Simulation summary

formula  space group  system  theory  remark  result  measured
NiAs-type MnSb  P63/mmc  (10-10) surface, 14.2 Å film  DFT (PBEsol)  -  magnetic moment per atom 1.65 Bohr magnetons per atom  -
HfTiSi2  Pmc21  Ag substituting for Ti, 1 in 8  AM05  doubtful: it includes the strain energy of another functional's geometry  energy of substitution 3.19 eV  -
tetragonal SnSi2C3  I-4m2  neutral antisite Sn on the Si sublattice, 30-atom simulation cell  DFT (PBEsol)  -  mean outward relaxation of the nearest neighbours around the defect 0.211 Å; maximum host-atom displacement 0.228 Å  -
In2SeS  P3m1  sheet, 3 layers  optB88-vdW  -  calculated minimum direct band gap 0.775 eV  -
(11-20) rhombohedral InBP2 surface  R3m  slab thickness = 5.4 Å  r2SCAN+rVV10  -  electron affinity 4.09 eV  -
monoclinic InAl3P2Sb2  Cm  -  DFT (PBE)  -  empirically estimated Vickers hardness 4.981 GPa; longitudinal wave velocity of the polycrystalline aggregate 5.108 km/s; polycrystalline transverse sound velocity 2.901 km/s; elastic-constant Debye temperature TD 321.9 K  -
(100) monoclinic Ge4Si surface  C2/m  film thickness: 11.4 Å, termination: H  DFT (LDA)  -  E_vac − E_VBM 4.67 eV  -
rhombohedral Ga3InCdMgO8  R3m  -  SevenNet-l3i5 (machine-learned potential)  -  G_VRH 55.60 GPa; Young's modulus E in the Hill approximation 148.4 GPa; highest phonon frequency at q = 0 for the cell used in the calculation 662.9 cm^-1; Mg2InGa3O8–Cd2InGa3O8 mixing energy (R-3m endmembers as reference) 11.25 meV/atom; VRH Poisson's ratio 0.335; longitudinal wave velocity of the polycrystalline aggregate 6.208 km/s  -
tetragonal La-Mn-Fe-Sn compound La2MnFeSn2  P-4m2  -  MACE-MPA-0 (machine-learned potential)  -  V/N 25.7 Å³ per atom  -
CuAu-ordered InGaP2  P-4m2  -  DFT (PBEsol)  -  unit-cell parameter a 3.988 Å; c-axis length 5.691 Å; density 4.523 g/cm³; mean nearest-neighbour distance 2.416 Å; mean P–neighbor distance (4 nearest neighbors) 2.451 Å  -
β-PtI2  -  -  DFT (PBE)  doubtful: it includes the strain energy of another functional's geometry  E_form -0.18 eV per atom  PtI2 (phase not stated): formation enthalpy -16.7 kJ/mol (298 K)
(11-20) rhombohedral Pd-Ni compound PdNi surface  R-3m  slab thickness = 5.3 Å  DFT (PBEsol)  -  magnetic moment per atom 0.57 Bohr magnetons per atom  -
monoclinic Sn2SSe2Te  Pm  2D sheet, number of layers: 2  DFT (PBEsol)  -  DOS within ~0.2 eV of EF 0.127 states/eV per atom  -
monoclinic indium gallium aluminum oxide InGaAl2O6  Cm  -  HSE06@PBE  -  calculated largest Eg near the Fermi energy 4.519 eV; calculated energy gap between occupied and unoccupied states 4.519 eV  -
(11-20) rhombohedral Ag-Al compound AgAl surface  R-3m  slab thickness = 8.8 Å  DFT (PBEsol)  -  surface energy 1.07 J/m2  -
SrAgCoAs2  P4/nmm  (100) surface, 6.5 Å film  vdW-DF-C09  -  calculated band gap 0.00 eV  -